With rev-vdW-DF2, we obtain for NbTiSe3Te (space group P3m1) (-0.75% biaxial strain in the (0001) plane) a N(E) within ~0.2 eV of E_F of 0.834 states/eV per atom, an elastic strain energy of 1.214 meV atom⁻¹ and an average in-plane stress (tensile positive) of -1.137 GPa. With WC, we obtain for Ti3CN (space group R-3) (on the lattice of Zr3CN) a N(E) within ~0.2 eV of E_F of 0.850 states/eV per atom. With r2SCAN meta-GGA, we obtain for BaPbHf2O6 (space group P4/mmm) a density of 9.324 g cm⁻³, a nearest-neighbor distance averaged over all atoms of 2.237 Å, an a of 4.142 Å, a cell parameter along the c axis of 8.279 Å and an average distance from the Pb site to its 12 nearest neighbors of 2.921 Å. Calculations on an isolated sheet of CrCoS₂Br₂ (isotropic in-plane strain of -0.8%) with DFT (PBEsol) yield a magnetic moment of 0.49 μ_B/atom.